Computed values

- KRuO3 (space group Pm-3m): r²SCAN+rVV10 enthalpy of formation -1.42 eV/atom
- HfMgPt2 (space group Fm-3m): r²SCAN enthalpy of formation -1.06 eV/atom
- BiK2LaTe4 (space group P2/m): HSE enthalpy of formation -1.19 eV/atom
- ScNbO4 (space group Cm): r²SCAN+U enthalpy of formation -3.34 eV/atom
- BBiCu2S4 (space group Ama2): GGA-PBE enthalpy of formation -0.27 eV/atom
- Al3FeZr2 (space group R-3m): r²SCAN enthalpy of formation -0.50 eV/atom
- F4FeLi (space group C2): GGA-PBE enthalpy of formation -2.42 eV/atom
- CaCs2I6Sc (space group P-6m2): r²SCAN enthalpy of formation -1.69 eV/atom
- K3Na(NO3)4 (space group R3): r²SCANh enthalpy of formation -1.02 eV/atom
- RbTiF5 (space group P63/m): r²SCAN+U enthalpy of formation -3.51 eV/atom
- BeWN2 (space group R3m): r²SCANh enthalpy of formation -0.91 eV/atom
- AuLi3S2 (space group Ibam): r²SCAN enthalpy of formation -1.17 eV/atom
- MnGa2S4 (space group Pna21): r²SCAN enthalpy of formation -0.92 eV/atom
- Cl5Cs4 (space group Cmmm): GGA-PBE enthalpy of formation -1.79 eV/atom
- AlOs2Sc3 (space group P4/mmm): r²SCAN enthalpy of formation -0.51 eV/atom
- Al2CFe6 (space group Fm-3m): r²SCAN enthalpy of formation -0.03 eV/atom
- Rb2S2Te (space group C2/c): r²SCAN+rVV10 enthalpy of formation -0.97 eV/atom
- BaNiSi3 (space group I4mm): r²SCAN enthalpy of formation -0.36 eV/atom
- ferrosoferric oxide (Fe3O4) (space group Pmma): PBE+U enthalpy of formation -1.61 eV/atom; vs expt.: Fe3O4 (Fd-3m): formation enthalpy = -1118.4 kJ/mol
- C18Cl16Mg7Na2 (space group P-3m1): r²SCAN+rVV10 enthalpy of formation -1.25 eV/atom
- F12Li2Mn3 (space group R-3): r²SCAN+U enthalpy of formation -2.81 eV/atom
- Fe4Li2S7 (space group P1): r²SCAN enthalpy of formation -0.72 eV/atom
- Br6K2Mn (space group Fm-3m): GGA-PBE enthalpy of formation -1.14 eV/atom
- RbLa3O5 (space group R3m): r²SCAN enthalpy of formation -3.25 eV/atom
- CuF4Li2 (space group Cmce): r²SCAN enthalpy of formation -2.56 eV/atom
- MoO4Sr2 (space group Immm): r²SCAN+U enthalpy of formation -2.76 eV/atom
- La3Ni2Sn7 (space group Cmmm): r²SCAN enthalpy of formation -0.61 eV/atom
- Ca5Bi3O12 (space group P-62m): r²SCAN enthalpy of formation -2.19 eV/atom
- O4TiV (space group Pmc21): r²SCAN+U enthalpy of formation -2.82 eV/atom
- B3Bi2O10P (space group C2): r²SCAN enthalpy of formation -2.20 eV/atom
- Na10Mn13P12 (space group P-4m2): r²SCAN enthalpy of formation -0.68 eV/atom
- LaNi2Sb2 (space group I4/mmm): r²SCAN enthalpy of formation -0.70 eV/atom